[CCSD(T)//ωB97X-D3(BJ)] gas-phase electron-impact dissociative ionization AlCl2Br + e⁻ → Br⁺ + AlCl2 + 2e⁻ (remark: not checked against measurements): thermochemical threshold energy at 0 K = 15.93 eV
[a collision-limit estimate on ωB97M-V//PBE0-D3(BJ)] gas-phase reaction AlMe2Cl(NMe3) → AlMe2Cl + NMe3 (remark: not checked against measurements): log10 of an upper bound on the high-pressure rate constant in s⁻¹ (200 °C) = 4.2, log10 of an upper bound on the high-pressure rate constant in s⁻¹ (300 °C) = 6.7, log10 of an upper bound on the high-pressure rate constant in s⁻¹ (400 °C) = 8.4
[ωB97X-D3(BJ)] gaseous ZrF4(NH3), name: amminetetrafluorozirconium: zero-point energy = 1.270 eV
[r2SCAN molecular dynamics] monolayer of MoS2, then modified (S replaced by O: 2.9 per nm²), recoil ejection of MoO from the surface, kick along the outward normal to the group MoO as a whole with ligands that it shared with its neighbours, which has 4 Mo-S, 1 Mo-O and 2 O-Mo bonds to the surface and whose Mo lies 1.66 Å below the highest atom, 1.40 nm² cell at 0 K (remark: not checked against measurements; it probably has to squeeze past another atom; the threshold for a recoil of one of its atoms alone could be quite different): threshold recoil energy (at which the Mo leaves as MoO2) = 18.8 eV
[HISS + one-dimensional multiphonon theory with HSE06 coupling] 4H-SiC (space group No. 186), V_C, C k-site, spin moment 1 μB at q = +1, 0 μB at q = 0, not the ground-state structure at q = 0 but a metastable one (remark: a lower electronic state was found; such values missed their lab check badly, and real capture can be far faster): direct multiphonon capture cross-section at 300 K (hole capture at charge 0) = 1.2e-19 cm²
[optB88-vdW//rev-vdW-DF2] chd adsorbed on Si-terminated Mo5Si3(110), chd: 1,3-cyclohexadiene (remark: the same calculation in rev-vdW-DF2 missed its lab check on binding energies): harmonic free energy of adsorption at 10 Pa (200 °C) = -0.34 eV, harmonic free energy of adsorption at 10 Pa (300 °C) = -0.05 eV, harmonic free energy of adsorption at 10 Pa (400 °C) = 0.24 eV
[detailed balance with unit sticking on rev-vdW-DF2] HF on Si-terminated MnP-type RhSi(011), axes b < a < c (remark: this method missed its lab check on binding energies): log10 of the desorption rate constant in s⁻¹ (200 °C) = 10.9, log10 of the desorption rate constant in s⁻¹ (300 °C) = 11.3, log10 of the desorption rate constant in s⁻¹ (400 °C) = 11.6
[r2SCAN+rVV10//rev-vdW-DF2] Rh2 Si1 (001) (space group No. 62), outer planes as cut: Si/Rh/Rh/Si at depths of 0.0/0.7/1.5/2.1 Å, axes: 5.5 × 3.9 × 7.4 Å (remark: not checked against measurements): surface energy (at mid-range chemical potentials) = 2.88 J/m2
[HSE06] α-Al2O3 (space group No. 167), (V_Al–F_O) defect complex, lowest-energy configuration for each charge state (remark: the supercell may bias an open shell's anisotropy; not checked against measurements): slope of the formation energy with tensile biaxial strain in the (001) plane (charge 0) = -67 meV/%, slope of the formation energy with tensile strain under uniaxial stress along [100] (charge 0, minimum over orientations) = -40 meV/%, slope of the formation energy with tensile strain under uniaxial stress along [100] (charge 0, maximum over orientations) = -7 meV/%
[PBE0-D3(BJ)/SMD//B3LYP-D4] the aqueous cleavage of the Si-Ge bond of Si(GeH3)(OH)2-GeH3 (a cluster model of SiGe) by water (helped by ethylenediamine), 3 further explicit waters, etchant at 1 mol/L, associative path (remark: this method missed its lab check; ωB97M-V's barriers for Ge and SiGe are far above those from measured etch rates): Gibbs energy barrier at 25 °C (largest rise from the reactants or any minimum reached first) = 43.7 kJ/mol, log10 of the Eyring rate per bond in s⁻¹ (25 °C, 1 mol/L of etchant) = 5.1
[ωB97X-D3(BJ)] gaseous MoEtCl4⁻, triplet, anion of: tetrachloro(ethyl)molybdenum: largest Cl-Mo-Cl angle = 174 degrees
[a collision-limit estimate on ωB97M-V//PBE0-D3(BJ)] the gas-phase reaction SeCl(OMe) → SeCl + OMe (remark: not checked against measurements): log10 of an upper bound on the high-pressure rate constant in s⁻¹ (200 °C) = -6.9, log10 of an upper bound on the high-pressure rate constant in s⁻¹ (300 °C) = -2.7, log10 of an upper bound on the high-pressure rate constant in s⁻¹ (400 °C) = 0.3
[r2SCAN-D4/SMD//B3LYP-D4] aqueous-phase oxidation of SiHF2-SiH3 (a model cluster for silicon) by HO2⁻ at the Si-Si bond, 3 extra explicit H2O, [etchant] = 1 M, multistep oxidation, not the lowest path found (remark: this method missed its lab check; rough, as a constrained structure stands in for a saddle): Gibbs energy barrier at 25 °C (largest rise from the reactants or any minimum reached first) = 71.3 kJ/mol
[B3LYP-D4/C-PCM with no outer waters] aqueous [Fe(NH3)6]³⁺, octahedral, doublet: highest harmonic wavenumber = 3547 cm-1
[PBE0-D3(BJ)//ωB97X-D3(BJ)] gas-phase dissociative ionization e⁻ + MoCpH(CO)3 → MoCpH(CO)2 + CO⁺ + 2 e⁻ (remark: not checked against measurements; a ground state's spin is unsure): thermochemical threshold energy at 0 K = 16.33 eV
[ωB97M-V/C-PCM//B3LYP-D4] the aqueous cleavage of the Ge-O bond of GeH2(GeH3)-OH (a cluster model of germanium) by HF, 3 further explicit waters, etchant at 1 mol/L, associative path (remark: this method missed its lab check): Gibbs energy of the reactant complex relative to the separated reactants (25 °C) = 19.9 kJ/mol, Gibbs energy of the first transition state relative to the separated reactants (Ge-F forms and 4 H transfers, 25 °C) = 72.8 kJ/mol, Gibbs energy of the intermediate relative to the separated reactants (adduct, 25 °C) = 5.4 kJ/mol, Gibbs energy of the product complex relative to the separated reactants (25 °C) = 4.4 kJ/mol
[r2SCAN] F-doped amorphous In-Ga-O (one F_O, In:Ga = 1:1), at an O site originally bonded to Ga at 1.82 Å, In at 2.03 Å, Ga at 2.11 Å, Fermi level at the conduction band minimum, against ½F2 and ½O2 (remark: a learned potential made the glass; not checked against measurements; one site in one model; the ion has left its site, so it's more like an interstitial near a neutral vacancy; includes a lasting rearrangement of the glass): formation energy (charge -1) = 0.44 eV
[HSE06] wurtzite GaN, N_i, charge 0, spin 1/2, about Cs symmetry, nucleus: Ga with 4 N at 1.92 to 1.95 Å, 4.56 Å from the atom with the most spin, mean of 2 alike: quadrupole coupling eQVzz/h of ⁶⁹Ga = 5.17 MHz, field-gradient asymmetry η = 0.67, net spin on the atom (in its Voronoi cell) = 0.002 electrons, net p spin on the atom (in its PAW sphere) = 0.001 electrons
[RPBE//rev-vdW-DF2] cyclo[CH2CH2CH2CH2CHCH] adsorbed on Ru(0001) (remark: the same calculation in rev-vdW-DF2 missed its lab check): adsorption energy (negative if bound) = 0.09 eV, formation energy (against CH4(g) and H2(g)) = 6.11 eV
[PBE0-D3(BJ)//ωB97X-D3(BJ)] gas-phase dissociative ionization e⁻ + Zr(tBu)Cl3 → Zr(tBu)Cl2⁺ + Cl + 2 e⁻ (remark: not checked against measurements): thermochemical threshold energy at 0 K = 11.55 eV
[HSE06] Fe on W's site beside an adatom of H in free-standing monolayer 2H-WSe2 (remark: the same atoms are lower as another defect; not checked against measurements): binding energy (positive if they attract) (between neutral defects) = 1.44 eV
[LC-ωPBE-D3(BJ)/SMD//B3LYP-D4] aqueous-phase Si–H scission by OH⁻ in the SiH(SiH3)2-H cluster model of Si, no further explicit waters, etchant at 1 mol/L, associative path (remark: this method missed its lab check; with so few waters the separated reactants lie too high, so the etchant seems too reactive): Gibbs energy of the reactant complex relative to the separated reactants (25 °C) = 20.5 kJ/mol, Gibbs energy of the first transition state relative to the separated reactants (Si-O forms, 25 °C) = 32.2 kJ/mol, Gibbs energy of the intermediate relative to the separated reactants (adduct, 25 °C) = -4.0 kJ/mol, Gibbs energy of the second transition state relative to the separated reactants (Si-H breaks and H transfer, 25 °C) = 28.9 kJ/mol, Gibbs energy of the product complex relative to the separated reactants (25 °C) = -66.9 kJ/mol
[r2SCAN] B2 Zr1 (space group No. 191), H interstitial migration, at the highest-energy saddle point for 3D diffusion, H coordinated by 2 B: Bader charge of H = -0.77 e, Bader volume of H = 4.0 Å³
[optB88-vdW//r2SCAN+rVV10] clean W(110) surface, reaction HfCp(NMe2)3 → C11H22HfN3* + H* (by C-H scission; HfCp(NMe2)3 = (cyclopentadienyl)tris(dimethylamido)hafnium) at a full inhibitor layer of C6H6 (bound by C6H6 → C6H5* + ½ H2; 2.7 per nm²), less one molecule per cell,, 1.48 nm² of surface per supercell (remark: not checked against measurements): transition-state energy (relative to the separated reactants) = -0.62 eV, activation barrier (from the adsorbed state) = 1.09 eV, shift of the transition-state energy by the inhibitor (inhibited less uninhibited surface, each at its best site) = 1.90 eV, reaction energy (from the separated reactants to the adsorbed products) = -1.70 eV